Calculations on the 24 In atoms in indium gallium oxide (amorphous, 1 In per 2 Ga) (sample 4, generated by quenching, no defect introduced) with HSE06 on r2SCAN geometries (remark: such values missed their lab check, which had only other elements; a learned potential made the glass) yield an avg. ¹¹⁵In QCC magnitude (C_Q, all sites) of 217 MHz, a magnitude of the ¹¹⁵In quadrupole coupling constant C_Q averaged over the 10 atoms with 5 O nearest neighbors of 224 MHz and a magnitude of the ¹¹⁵In quadrupole coupling constant C_Q averaged over the 13 atoms with 6 O nearest neighbors of 210 MHz.

Calculations on Zr(CH₂)(CH₃) adsorbate on D0₂₃-type ZrAl₃(110), Al termination with rev-vdW-DF2 (remark: this method missed its lab check) yield a formation energy w.r.t. Zr(s) + CH₄(g) + H₂(g) of 0.62 eV.

With binary-encounter-Bethe (BEB) theory on G0W0 levels//ωB97X-D3(BJ), we obtain for gaseous AlCp (name: (cyclopentadienyl)aluminium) (remark: not checked against measurements) a total ionization cross section at an incident electron energy of 10 eV of 0.966 Å², a total ionization cross section at an incident electron energy of 12 eV of 2.34 Å², a total ionization cross section at an incident electron energy of 15 eV of 4.32 Å², a total ionization cross section at an incident electron energy of 20 eV of 7.71 Å², a total ionization cross section at an incident electron energy of 30 eV of 12.2 Å² and a total ionization cross section at an incident electron energy of 50 eV of 15.3 Å².

With PBE0-D3(BJ)/SMD//B3LYP-D4, we obtain for the aqueous oxidation of the Si-H bond of SiH(CH3)2-H (a cluster model of hydrogen-rich SiC or SiCO) by H2O2 (3 further explicit waters, etchant at 1 mol/L, an alternative to the lowest path found, multistep oxidation) (remark: this method missed its lab check) a free energy of activation ΔG_act (25 °C, max. rise from reactants or any prior minimum) of 150.3 kJ mol⁻¹.

Calculations on an O atom (bonded to 3 Ga; 2.82 Å from the defect) at an O vacancy holding one H (charge -1; as H on metal; the missing O was bonded to 2 Ga and 1 Zn; nearest metals Ga at 1.6 Å, Zn at 2.0 Å, Ga at 2.9 Å, Zn at 3.0 Å and Zn at 3.3 Å) in gallium zinc oxide (amorphous, 1 Ga per 5 Zn) with DFT-r2SCAN (remark: such values missed their lab check; a learned potential made the glass; metals trap two of the electrons, and in HSE06 such forms are almost never as stable as charge +1) yield a ¹⁷O quadrupole coupling constant (C_Q) of 5.79 MHz and an EFG asymmetry parameter η of 0.43.

With LC-ωPBE-D3(BJ)/SMD//B3LYP-D4, we obtain for aqueous hydrolysis of the silicon–nitrogen bond by H2O in silicon nitride modeled as the Si(NHSiH₃)(NH₂)₂-NHSiH₃ cluster (model with 3 extra explicit waters, reacting associatively in pure water) (remark: this method missed its lab check) a G(INT3, adduct) − G(separated reactants) at 25 °C of 35.7 kJ mol⁻¹.

Calculations on the Al–B complex (Al_Si–B_C) in 4H-SiC (4H polytype, charge +1, spin 1/2, on the hexagonal site of Si and the quasi-cubic site of C, about Cs symmetry, nucleus: Al with 3 C at 1.93 Å and 1 B at 2.38 Å, part of the defect, 2.38 Å from the atom with the most spin) with r2SCAN on HSE06 geometries (remark: this charge is never the stable one; probably depends on the cell's size; a mean over unlike nuclei or directions; the isotropic part lacks core polarization) yield an isotropic component of the aluminum-27 hyperfine interaction of -7.70 MHz and a ²⁷Al dipolar hyperfine coupling b (A_∥ = a_iso + 2b) of 0.91 MHz.

With DFT-r2SCAN, we obtain for Sb diffusion by exchange with a vacancy in TiSi in Pnma (substituting for Si, with an Si vacancy partner, cell setting b < c < a) a QTAIM charge of Sb in the ground-state configuration of -1.28 e, a m_Sb, lowest-energy state of 0.02 Bohr magnetons, a ground-state relaxation volume of 5.6 Å^3, a nearest antimony-silicon separation in the lowest-energy state of 2.59 Å and a nearest antimony-titanium separation in the lowest-energy state of 2.62 Å.

With harmonic transition-state theory on RPBE//rev-vdW-DF2, we obtain for the reaction Ir(Me-amd)(CO)2* → Ir(Me-amd)(CO)* + CO* on Ir(111) precovered with 11.2 Al per nm² (1.61 nm² cell, Me-amd: N,N'-dimethylacetamidinate) (remark: the surface itself rearranges; an adsorbed state may be short-lived; the barrier may be far too high, as the path may not begin at the reactant's lowest pose; the search may have missed a lower arrangement of the layer; may be too fast, as any rise to the separated fragments isn't counted) a log10 of the forward rate constant in s⁻¹ at 200 °C of -3.5, a log10 of the forward rate constant in s⁻¹ at 300 °C of -0.4 and a log10 of the forward rate constant in s⁻¹ at 400 °C of 1.7.

With DFT-HSE06, we obtain for substitutional Ti on the B site (Ti_B) in c-BN (charge 0, spin 1/2, about D2d symmetry, nucleus: Ti with 4 N at 1.85 Å, part of the defect and with the most spin) a spin density integrated over the atom's Voronoi cell of 0.846 electrons, a s-orbital spin population in the atom's PAW sphere of 0.008 electrons, a site-projected net spin of p character (PAW sphere) of 0.004 electrons and a d-projected spin magnetization within the atom's PAW sphere of 0.846 electrons.

With DFT-r2SCAN, we obtain for a free-standing [110] nanowire (d = 1.57 nm) of TaP in I4₁md (periodic Ta₂₉P₂₉ cell of 58 atoms, competing spin-polarized solution, site moments reaching 0.56 μ_B and adding up to 2.38 μ_B per cell) (remark: partly reconstructed from the ideal cut; magnetic here, unlike the bulk, perhaps spuriously) a total energy per 58-atom cell referenced to the spin configuration whose moments reach 0.57 μB and add up to 2.09 μB of 0.018 eV.

Calculations on randomly distributed Mg_Ti substitutional defects in TiSi₂ in Fddd (c = 11.9/100 per lattice site, or 36% relative to Ti sites only) with DFT-PBEsol yield a root-mean-square displacement of atoms from their ideal lattice positions of 0.11 Å and a greatest principal strain in any simulation cell with respect to the perfect crystal of equal volume, uncertain by ≤2 points of 1.0 %.

Calculations on a Si atom (bonded to 3 H and N) of intact adsorbed SiH3(NMe2) on Mo(110)-(2×1) with 0.5 ML of O in threefold hollow sites (adsorbed at a surface density of 0.89 × 10¹⁴ per cm²) with r2SCAN ΔSCF on r2SCAN+rVV10 geometries (remark: not checked against measurements; at best metastable, as a reacted form is lower) yield a core-level Si 2p3/2 binding-energy shift (relative to Si bonded to 3 H and N in gaseous SiH3(NMe2), after adding the adsorbate-free surface's work function) of -0.88 eV, an initial-state part of the Si 2p3/2 shift (relative to Si bonded to 3 H and N in gaseous SiH3(NMe2), after adding the adsorbate-free surface's work function) of 1.70 eV and a final-state (screening) part of the Si 2p3/2 shift (relative to Si bonded to 3 H and N in gaseous SiH3(NMe2), after adding the adsorbate-free surface's work function) of -2.58 eV.

Calculations on an O dangling bond (backed by one Ge) with added H near the interface of GeO2 on Ge(001) (model 2) (a-GeO₂ side of interface 2, d = 4.3 Å) with DFT-r2SCAN (remark: one site in one model; a lower structure may be missing; not checked against measurements) yield an energy gained by binding H, relative to interstitial H 4.1 Å into a-GeO₂, for E_F at the Ge valence-band edge of 1.78 eV and a H binding energy (positive if bound) relative to interstitial H 4.1 Å into amorphous GeO₂, Fermi level at mid-gap of Ge of 1.64 eV.

Calculations on the reaction Si-H + HBr → Si-Br + H2 of one molecule with one Si-H bond in amorphous hydrogenated silicon carbonitride (a-SiCN:H) containing 21 at.% hydrogen (Si₄₆N₃₂C₂₆H₂₈ model) (site: 1.49 Å Si–H bond selected for low product energy, Si coordinated by 1 H, 2 N and 1 C, leaving H by 1 Si) with PBE0-D3(BJ) on r2SCAN+rVV10 geometries (remark: the glass is a bond-switching model; this glass's gap and easiest reactions may be those of defects) yield a calculated E_g(Γ) before the molecule arrives of 4.65 eV, a calculated zone-center band gap of the supercell with the intact molecule next to the reaction site of 4.65 eV, a calculated HOMO–LUMO gap of the transition-state cell at Γ of 4.23 eV and a calculated E_g(Γ) of the product cell of 4.63 eV.

Calculations on an O atom (bonded to 1 Si at 1.63 Å and 2 In at 2.10 to 2.47 Å; 2.9 Å from the defect's centre; 1.5 Å into the amorphous InGaZnO4 from the interface) at an O vacancy with added N (charge 0; spin moment 1 μB; 1.3 Å into the amorphous InGaZnO4 from the interface) in a stack of amorphous InGaZnO₄ capped with amorphous SiO₂ with PBEsol ΔSCF on HSE06 geometries (remark: atoms' shifts narrowly missed their lab check; one small model of the interface) yield an initial-state contribution to the O 1s core-level shift relative to the mean line position inside defect-free amorphous InGaZnO₄ of -0.96 eV and a ΔBE(O 1s), final-state component, w.r.t. avg. BE inside defect-free a-InGaZnO₄ of 0.47 eV.

With PBEsol on HSE06 geometries, we obtain for Cr on Ge's site in rutile GeO2 in P42/mnm (charge 0, spin 1, about D2h symmetry, nucleus: O with 3 Ge at 1.88 to 1.91 Å, 3.92 Å from the atom with the most spin, mean of 8 alike) an isotropic ¹⁷O HFCC of -0.53 MHz, an anisotropic part b of the ¹⁷O hyperfine interaction (A∥ = a_iso + 2b) of -0.14 MHz, a quadrupolar coupling constant χ of oxygen-17 of 7.76 MHz and a spin density integrated over the atom's Voronoi cell of 0.000 electrons.

Calculations on the etch step (*Si)SiF3 + Br(g) → *Si• + SiBrF3(g) (Br• breaking the last Si-Si back bond; once the site has reacted with 2 F2) on Si(110), with one F on each top Si atom (1.25 nm² cell) with HSE06-D3(BJ)//r2SCAN+rVV10 with a ωB97M-V cluster correction (remark: r2SCAN+rVV10 missed its lab check on barriers; a lower path may exist; semilocal DFT tends to lower or remove radicals' barriers) yield a ΔE‡ relative to the adsorbed state of 0.74 eV and an overall energy barrier, desorption included (largest energy rise from any state to any later state) of 0.74 eV.

Calculations on substitutional Ag on the In site (Ag_In) in bixbyite In₂O₃ in Ia3̄ (charge +1, spin 1/2, on the In site with 6 O at a mean 2.18 Å, about Ci symmetry, nucleus: In with 6 O at 2.11 to 2.22 Å, 3.84 Å from the atom with the most spin, mean of 2 alike) with DD-PBE0 on HSE06 geometries (remark: the isotropic part lacks core polarization) yield an isotropic part of the ¹¹⁵In hyperfine interaction of -7.85 MHz and a ¹¹⁵In dipolar hyperfine coupling T (A∥ = A_iso + 2T) of 0.67 MHz.

With HSE06 ΔSCF on r2SCAN+rVV10 geometries, we obtain for a C atom (bonded to H, O and C, and to O of the surface) of intact adsorbed benzaldehyde on hydroxylated monoclinic ZrO2(-111), with 4.5 bridging OH per nm² (coverage 0.75 per nm²) (remark: its lab check passed, but had no case like this; a bond of the surface opens) an E_B(C 1s) (adsorbate-free surface E_vac = 0, calibrated to one experimental line) of 292.74 eV.

With DFT-HSE06, we obtain for the Be–Zn complex (Be_Al–Zn_Al) in w-AlN (charge -1, spin 1/2, about Cs symmetry, nucleus: Al with 4 N at 1.87 to 1.90 Å, 1.9 Å from the atom with the most spin, mean of 2 alike) a ²⁷Al quadrupolar coupling constant of 3.58 MHz, an EFG asymmetry parameter η of 0.52, a spin density integrated over the atom's Voronoi cell of -0.001 electrons, a s-orbital spin population in the atom's PAW sphere of -0.003 electrons, a site-projected net spin of p character (PAW sphere) of -0.004 electrons and a d-projected spin magnetization within the atom's PAW sphere of 0.004 electrons.

With r2SCAN+rVV10, we obtain for a loss peak (mostly the antisymmetric N-H stretch of weakly hydrogen-bonded NH2 bonded to Si) in the infrared difference spectrum (after less before, reacting groups only, field normal to the surface, 20 cm-1 line width) of the step Ru(chd)(CO)3 → Ru(chd)(CO)2* + CO (chd = 1,3-cyclohexadiene) on β-Si3N4(0001) with 6.0 NH2 and 6.0 NH per nm² (1.5 nm² cell) (remark: such values missed their lab check in r2SCAN+rVV10; the product may have lower forms) a harmonic frequency ω of 3600 1/cm.

Calculations on a single interstitial Ir atom in a-Na₂Si₂O₅ (q = +2, cell-to-cell mean) with r2SCAN+rVV10 on r2SCAN geometries (remark: not checked against measurements; a learned potential made the glass; a lower path may be missing) yield an E_m for migration 10 Å away from the lowest-energy site of 3.23 eV.

Calculations on a Zn atom (bonded to 4 O and 1 H; to 4 O without the defect; 2.04 Å from the defect) at an O vacancy with one H 4.2 Å away (charge -1; as H on metal; the missing O was bonded to 1 In and 3 Zn; the metals nearest to the vacant site are Ga at 1.5 Å, In at 1.8 Å, Zn at 2.5 Å, Zn at 2.6 Å and Zn at 3.3 Å) in amorphous oxide with a metal composition of In:Ga:Zn = 1:1:4 with LAK on r2SCAN geometries (remark: such values missed their lab check; a learned potential made the glass; metals trap two of the electrons, and in HSE06 such forms are almost never as stable as charge +1) yield a QCC C_Q for Zn-67 of 19.7 MHz.